{"formula": "gas-phase ion-pair formation e⁻ + SnMeEt → SnMe⁺ + C2H5⁻ + e⁻", "xc": "B2GP-PLYP-D3(BJ)//ωB97X-D3(BJ)", "remark": "not checked against measurements", "thermochemical threshold at 0 K [eV]": 9.21}
{"formula": "the gas-phase dissociative electron attachment e⁻ + SeMe(SMe) → Se(SMe) + CH3⁻", "xc": "B2GP-PLYP-D3(BJ)//ωB97X-D3(BJ)", "remark": "not checked against measurements", "thermochemical threshold at 0 K [eV]": 2.26}
{"formula": "the gas-phase dissociative ionization e⁻ + GeH3(OH) → GeH3 + OH⁺ + 2 e⁻", "xc": "r2SCAN-D4//ωB97X-D3(BJ)", "remark": "not checked against measurements", "thermochemical threshold at 0 K [eV]": 17.06}
{"formula": "gas-phase dissociative electron attachment e⁻ + InMe3(CO) → InMe3⁻ + CO", "xc": "B2GP-PLYP-D3(BJ)//ωB97X-D3(BJ)", "remark": "not checked against measurements", "thermochemical threshold at 0 K [eV]": -0.01}
{"formula": "gas-phase dissociative electron attachment e⁻ + GaMe2(OEt) → GaMe2 + OEt⁻", "xc": "r2SCAN-D4//ωB97X-D3(BJ)", "remark": "not checked against measurements", "thermochemical threshold at 0 K [eV]": 2.34}
{"formula": "gas-phase ion-pair dissociation e⁻ + RhOBr2 → RhOBr⁺ + Br⁻ + e⁻", "xc": "CCSD(T)//ωB97X-D3(BJ)", "remark": "not checked against measurements; some of this molecule's thresholds have a large triples correction; a ground state's spin is unsure", "thermochemical threshold at 0 K [eV]": 8.96}
{"formula": "IrO3 + O⁺ + 2e⁻ channel in the electron ionization of gas-phase IrO4", "xc": "B2GP-PLYP-D3(BJ)//ωB97X-D3(BJ)", "remark": "not checked against measurements; the double hybrid and the other functionals disagree; spin-contaminated", "thermochemical threshold at 0 K [eV]": 17.42}
{"formula": "dissociative electron attachment to gas-phase Pt(CO) giving Pt⁻ + CO", "xc": "PBE0-D3(BJ)//ωB97X-D3(BJ)", "remark": "not checked against measurements; includes a large, rough spin-orbit shift", "thermochemical threshold at 0 K [eV]": 1.06}